Computed values

ordered Sn0.5Si0.5O2 (space group No. 31), +0.5% (001) biaxial strain; PBE+D3; mean electron mass: 0.27 electron masses
Cs2SrV4O12 (space group P4/mmm), -3% uniaxial strain along [001]; GLLB-SC; mean electron mass: 3.08 electron masses
K2SnBrClI4 (space group No. 107); PBE; mean electron mass: 0.51 electron masses
HfZrTi2S8 (space group Pm); GLLB-SC; mean electron mass: 0.49 electron masses
Al3As2Sb (space group No. 156); WC; mean electron mass: 0.19 electron masses
Sc2Ge2Te5 (space group No. 164), +3% (0001) biaxial strain; LDA; mean electron mass: 0.70 electron masses
InPO4 (space group No. 152), +3% [1-100]/[11-20] shear strain; PBEsol; mean electron mass: 0.48 electron masses
YTaO4 (space group No. 115); PBE (remark: doubtful); mean electron mass: 0.66 electron masses
Ca3BN2Br3 (space group No. 155), +3% (0001) biaxial strain; PBEsol; mean electron mass: 0.38 electron masses
In3Al2GaSe4Te2, 2D sheet; GLLB-SC; mean electron mass: 0.25 electron masses
Hf3Ge3Si6N16 (space group P1); SCAN; mean electron mass: 0.48 electron masses
SnGe2STe2 (space group No. 8); mBJ (remark: doubtful); mean electron mass: 0.25 electron masses
LaYAl2O6 (space group R32), -1.6% biaxial strain in the (0001) plane; PBE; mean electron mass: 1.19 electron masses
HgAl2Te4 (space group I-4); PBEsol (remark: doubtful); mean electron mass: 0.28 electron masses
Sn2ZrTiO6 (space group P4mm); PBE; mean electron mass: 0.34 electron masses
Li3PS2Se2 (space group No. 42), uniaxial strain ε = -4.5% along [001]; PBE; mean electron mass: 0.60 electron masses
ordered W0.5Mo0.5Te2 (space group No. 187), +3% (0001) biaxial strain; rev-vdW-DF2; mean electron mass: 0.73 electron masses
AlNbO4 (space group No. 44), +3% (001) biaxial strain; GLLB-SC; mean electron mass: 1.74 electron masses
CsRbPtI6 (space group No. 216); revTPSS; mean electron mass: 0.40 electron masses
AlSe, 2D sheet, uniaxial strain of +0.75% parallel to the shortest primitive vector; PBEsol+D3(BJ); mean electron mass: 0.32 electron masses
InSc3Al2N6 (space group Cm), on the lattice of InGa3Al2N6; LDA; mean electron mass: 0.43 electron masses
spinel MgSc2Se4; PBE; mean electron mass: 0.44 electron masses
MgZnO2 (space group Cm), at 12 GPa; PBEsol; mean electron mass: 0.28 electron masses
4H-SiC, -3.6% (0001) biaxial strain; LDA; mean electron mass: 0.35 electron masses [experimental value: unstrained SiC (4H, P63mc): electron mass 0.36 m_e (conductivity)]
ScSn2TaO6 (space group Pmm2), on the lattice of ScPb2TaO6; PBE; mean electron mass: 0.35 electron masses
LuPb2TaO6 (space group No. 146); LDA; mean electron mass: 1.05 electron masses
Cs2LiGaH4F2 (space group No. 12), uniaxial strain ε = -2% along [001]; LDA; mean electron mass: 0.55 electron masses
ordered Si2.5Ge0.5N4 (space group No. 6), +1% (001) biaxial strain; GFN1-xTB (tight binding); mean electron mass: 0.93 electron masses
ordered Sr0.5Ca1.5ZnN2 (space group No. 38), +1.5% (001) biaxial strain; PBEsol; mean electron mass: 1.32 electron masses
ordered CsNbI1.5Br1.5 (space group No. 38); r2SCAN; mean electron mass: 1.44 electron masses
ordered Hg0.5Mg0.5CO3 (space group No. 148); PBE; mean electron mass: 1.00 electron masses
Ga2AlSb3 (space group Imm2); PBE (remark: doubtful: the gap is so narrow that the bands may be inverted); mean electron mass: 0.01 electron masses